Computed values

LiCsSO$_4$ (P6$_3$) / HSE06 / calculated electronic band gap 7.3 eV
manganese oxide MnO$_2$ (Pbcn) / r2SCAN+U / density ρ 5.28 g/cc [experimental value: MnO2 (phase not stated): density = 5.03 g/cm³ (298 K)]
lithium manganese vanadium fluoride Li$_2$MnVF$_6$ (P2/c) / r2SCAN+U / net magnetization 0.0 Bohr magnetons per atom
sodium copper sulfide NaCuS (P4/nmm), ISPIN = 1 / r2SCAN / calculated lowest direct bandgap 0.87 eV